With DFT-r2SCAN, we obtain for AuPS [Pnma] a bulk elastic modulus of 34 GPa.